A C(O) center in Bi2Pt2O7 pyrochlore (48f site at (0.42, 0.12, 0.12)) was studied in hybrid DFT (HSE06) (remark: further charges may be stable), where its transition level above valence band (0/-1) equals 0.95 eV and its transition level below conduction band (0/-1) equals 1.14 eV. The Sc(Zr)-Si(Zr) complex in monoclinic ZrO2 (No. 14) was studied in PBE0 (remark: the host may rearrange around Sc_Zr–Si_Zr(+1); the host may rearrange around Sc_Zr–Si_Zr(+2)), where its transition level above valence band (+2/+1) equals 0.74 eV.